Simulation summary

crystal & theory & remark & result \\
\hline
CHCCHCO* dissociation to CCCHCO* + H* at the (10-11) surface of ruthenium & RPBE//rev-vdW-DF2 & - & E_a from the adsorbed reactant 0.92 eV; E_a,app (from the gas-phase reactant) -2.67 eV \\
the reaction CH2CH(CH2)O* → CH2CHO* + CH2* on Mo(110) & r2SCAN+rVV10//rev-vdW-DF2 & the same calculation in rev-vdW-DF2 missed its lab check & E_a from the adsorbed reactant 0.46 eV \\